Computed values

a search for other structures (r²SCAN, from learned potentials' guesses) predicts that MoRe4N3 (P-6m2) has an energy of the lowest-lying other polymorph found by crystal structure prediction with respect to the given structure of -53 meV per atom.
a search for other structures (r²SCAN+U, from learned potentials' guesses) predicts that titanium(III) borate (C2/c, no. 15) has an energy of the lowest-lying other polymorph found by crystal structure prediction with respect to the given structure of 16 meV per atom.